Ba4AgTa3O12 in R-3 by the study of doping limits (r2SCAN, against HSE06's band edges) → p-type doping limit above the valence-band top 0.43 eV
CrICl in Pmmn, (001) surface by r2SCAN+rVV10 → ionization energy 5.57 eV